Calculations on the point defect Sr$_\text{La}$ in fergusonite NbLaO$_{4}$ (1 in 4) with HSE06 (remark: doubtful: it includes the strain energy of another functional's geometry) yield a substitution energy of 5.14 eV.
With mBEEF, we obtain for the point defect Hf$_\text{Zr}$ in AlPd$_{9}$Zr$_{2}$ (#123) (1 in 4) (remark: doubtful: it includes the strain energy of another functional's geometry) a substitution energy of -0.15 eV.
With HSE06, we obtain for the point defect Ni$_\text{Zn}$ in wurtzite ZnTe (1 in 18) (remark: doubtful: it includes the strain energy of another functional's geometry) a substitution energy of 1.20 eV.
With GGA-PBEsol, we obtain for the point defect Sc$_\text{Nb}$ (6-fold site) in NbSeO$_{5}$ (#1) (1 in 4) a substitution energy of 0.39 eV.
With GGA-PBEsol, we obtain for In substituting for Cd (site 2 of 2) in BeCd3O4 (Pmn21) (1 in 12) a substitution energy of -0.93 eV.
Calculations on S substituting for Se (site 1 of 2) in Y8Ge3TeSe4 (R-3m) (1 in 8) with r²SCAN yield a substitution energy of -0.50 eV.
Calculations on the point defect Ge$_\text{As}$ in Sc$_{8}$CAs$_{3}$S$_{3}$ (#166) (1 in 6) with vdW-DF-cx (remark: doubtful: it includes the strain energy of another functional's geometry) yield a substitution energy of 1.34 eV.
With GGA-PBEsol, we obtain for the point defect Y$_\text{Ca}$ in Al$_{3}$CaGe (#1) (1 in 5) a substitution energy of -0.18 eV.
Calculations on Cd substituting for Ag (site 2 of 2) in MgAg2SnSe4 (I-4) (1 in 8) with PET-OMAD-S (machine-learned potential) yield a substitution energy of -0.54 eV.
With GGA-PBEsol, we obtain for the point defect In$_\text{Zn}$ in Zn$_{2}$Ba$_{3}$P$_{4}$ (#12) (1 in 8) a substitution energy of 0.36 eV.
With SCAN+rVV10, we obtain for Zn substituting for Al (5-fold site) in LaCoAl6 (P4/mmm) (1 in 24) (remark: doubtful: it includes the strain energy of another functional's geometry) a substitution energy of -0.29 eV.
Calculations on W substituting for Y in YB6 (Pm-3m) (1 in 4) with GGA-PBEsol yield a substitution energy of 5.66 eV.
With GGA-PBEsol, we obtain for the point defect Ni$_\text{Ge}$ in A15 Cr$_{3}$Ge (1 in 8) a substitution energy of 0.76 eV.
Calculations on P substituting for O (site 4 of 4) in La3InO6 (Cmc21) (1 in 24) with HSE06 yield a substitution energy of 5.46 eV.
Calculations on the point defect Ga$_\text{Zn}$ (next to 3 S and 1 Te) in Zn$_{2}$Cd$_{2}$S$_{3}$Te (#6) (1 in 8) with LDA yield a substitution energy of 1.04 eV.
Calculations on the point defect Pb$_\text{Sb}$ (3-fold site) in InSb$_{2}$Se$_{3}$ (#164) (1 in 12) with r2SCAN+D3(BJ) yield a substitution energy of 0.41 eV.
With r²SCAN, we obtain for the point defect W$_\text{Hg}$ in stannite-type HgCu$_{2}$SiTe$_{4}$ (1 in 4) a substitution energy of 3.38 eV.
With MACE-MPA-0 (machine-learned potential), we obtain for Ge substituting for Sn in Ga2SnBi2 (I4/mmm) (1 in 5) a substitution energy of 0.26 eV.
Calculations on the point defect Sb$_\text{Si}$ in Ni$_{9}$NbSi$_{2}$ (#123) (1 in 8) with r2SCAN+SOC (remark: doubtful: it includes the strain energy of another functional's geometry) yield a substitution energy of 1.65 eV.
Calculations on Pd substituting for Fe (next to 2 Fe and 6 Si) in Fe2Si (P-3m1) (1 in 24) with r²SCAN (remark: doubtful: it includes the strain energy of another functional's geometry) yield a substitution energy of -0.22 eV.
With HSE06, we obtain for the point defect Ge$_\text{Sn}$ in SnMg$_{2}$SiP$_{4}$ (#82) (1 in 8) a substitution energy of 0.07 eV.
With optB88-vdW, we obtain for the point defect Sn$_\text{Ga}$ in Al$_{2}$Ga$_{2}$InP$_{5}$ (#119) (1 in 6) (remark: doubtful: it includes the strain energy of another functional's geometry) a substitution energy of 1.75 eV.
Calculations on the point defect Ca$_\text{La}$ (next to 8 Ge and 4 Pt) in PtLa$_{2}$Ge$_{3}$ (#25) (1 in 8) with GGA-PBEsol yield a substitution energy of 0.76 eV.
With HSE06, we obtain for the point defect I$_\text{Te}$ in Sc$_{5}$Si$_{2}$Te (#69) (1 in 4) a substitution energy of 1.69 eV.
Calculations on the point defect O$_\text{F}$ (next to 2 Co) in AlCoAg$_{2}$F$_{7}$ (#74) (1 in 28) with HSE06 (remark: doubtful: two programs disagree under PBEsol) yield a substitution energy of 2.79 eV.
With HSE06, we obtain for the point defect B$_\text{C}$ (next to 3 Si and 1 W) in WSi$_{5}$C$_{6}$ (#3) (1 in 12) a substitution energy of 0.06 eV.
With BEEF-vdW, we obtain for the point defect Mn$_\text{Ni}$ in Al$_{6}$Cu$_{2}$AgNi (#156) (1 in 4) (remark: doubtful: it includes the strain energy of another functional's geometry) a substitution energy of 0.41 eV.
Calculations on the point defect Si$_\text{Se}$ in tetradymite-type Bi$_{2}$Se$_{2}$Te (1 in 14) with PET-OMAD-S+D3(BJ) (machine-learned potential) yield a substitution energy of 1.70 eV.
Calculations on the point defect I$_\text{Te}$ in Sc$_{2}$TeSe (#194) (1 in 8) with LDA (remark: doubtful: it includes the strain energy of another functional's geometry) yield a substitution energy of 0.58 eV.
With HSE06, we obtain for the point defect B$_\text{C}$ in MAX-phase GaMo$_{2}$C (1 in 8) a substitution energy of -0.58 eV.
Calculations on the point defect Ag$_\text{Mg}$ in Zn$_{2}$CdMgSe$_{4}$ (#121) (1 in 5) with LDA (remark: doubtful: it includes the strain energy of another functional's geometry) yield a substitution energy of 3.54 eV.
Calculations on the point defect Zn$_\text{Li}$ (site 1 of 2) in PbLi$_{2}$GeCl$_{6}$ (#146) (1 in 6) with GGA-PBEsol yield a substitution energy of 3.63 eV.